Simulation summary

We ran PBEsol at r²SCAN's lattice on the Cl_C-Mg_Si complex in 4H-SiC (polytype 4H, total charge Q = +1, local symmetry Cs) (remark: the structure may be metastable in r2SCAN) and found that its average distance between the defect Mg atom and 3 neighboring C atoms is 2.015 Å.